{"formula": "rhombohedral zirconium niobium oxide (ZrNbO₄)", "sg": "R3̄m", "xc": "PBE", "D(E) averaged from about 0.2 eV below to about 0.2 eV above E_F [states/eV per atom]": 0.918}